Computed values

HSE06 gives Fe₃CoNi₈ (space group Cmmm, orthorhombic) (+1.5% (001) biaxial strain, out-of-plane dimension fixed) a magnetic moment per atom of 1.5 Bohr magnetons per atom.
PBEsol predicts that ZrSi3C4 (space group Amm2) (on the lattice of TiSi3C4) has a computed bandgap of 0.6 eV.
r2SCAN+rVV10 gives W₂AlC (space group P6₃/mmc, hexagonal) (strained +3.38% in shear between [11-20] and [0001]) a DOS within ~0.2 eV of EF of 0.598 states/eV per atom.
r2SCAN predicts that CdCuAs (space group I4₁md, tetragonal) has an atomic volume of 19 Å³/atom.
r2SCAN predicts that InGaMgO₄ (space group R3m, rhombohedral) has a length of lattice vector a of 3.343 Å, a lattice parameter c of 25.28 Å, a calculated density of 5.556 g/cc, an average distance from each atom to its closest neighbor of 1.986 Å, a d_min(O–first shell) of 1.928 Å and a distance from oxygen to the furthest atom in its first coordination sphere of 2.189 Å.
PBEsol predicts that vanadium monoxide (space group I-4m2, tetragonal) has a magnetic moment per atom of 0.0 Bohr magnetons per atom.
HSE06 predicts that HgSnBi2 (space group Pm-3m) (remark: doubtful: it includes the strain energy of another functional's geometry) has a ΔEf of 0.2 eV/atom.
PET-MAD-S 1.6 (machine-learned potential) predicts that Ca3Sn2O7 (space group I4/mmm) has an isotropic shear modulus μ (Hill approximation) of 82.14 GPa, a polycrystalline Young's modulus (Hill) of 207.2 GPa, a second-order elastic constant C11 of 287.1 GPa, a second-order elastic constant C12 of 60.12 GPa, a second-order elastic constant C13 of 83.74 GPa and a second-order elastic constant C33 of 274.9 GPa.
r2SCAN+D3(BJ) gives ZrMo₃S₈ (space group Imm2, orthorhombic) (biaxially strained by +2% in the (010) plane) an atomic volume of 19 Å³/atom.
BEEF-vdW gives Cu₃AsTe₄ (space group I-42m, tetragonal) (strained +4.5% in shear between [110] and [001]) a DOS within ~0.2 eV of EF of 0.393 states/eV per atom.
PET-OMat-S (machine-learned potential) predicts that CrPt4NiP (space group P4/mmm) has an isotropic shear modulus μ (Hill approximation) of 68.88 GPa, a polycrystalline Young's modulus (Hill) of 184.2 GPa, a second-order elastic constant C11 of 269.5 GPa, a second-order elastic constant C12 of 173.2 GPa, a second-order elastic constant C13 of 134.8 GPa and a second-order elastic constant C33 of 272.7 GPa.
rev-vdW-DF2 gives BSe (space group Fmm2) a hole effective mass (harmonic mean over directions) of 0.636 m₀ and a median optical transition energy of 5.835 eV.
PBEsol+D3 gives Cs₃NaAu₂Sb₂ (space group Pm, monoclinic) an electron effective mass m* of 0.50 m₀.
r2SCAN predicts that Mn₂Pd₃Ni (space group C2/m, monoclinic) has a magnetic moment per atom of 1.6 Bohr magnetons per atom.
HSE06 predicts that MoRuIrO₆ (space group P3m1, trigonal) has a magnetic moment per atom of 0.2 Bohr magnetons per atom.
r2SCAN gives Ag3PS4 (space group P-43m) a length of lattice vector a of 5.579 Å, a calculated density of 4.617 g/cc and an average distance from each atom to its closest neighbor of 2.246 Å.